First-principles data

[r2SCAN] Mg3RhPd2Ga3 [P-62m]: interband ε2 (0.5 eV) = 73, interband ε2 (0.75 eV) = 48, interband ε2 (1 eV) = 35, interband ε2 (1.25 eV) = 25, interband ε2 (1.5 eV) = 22, interband ε2 (2 eV) = 12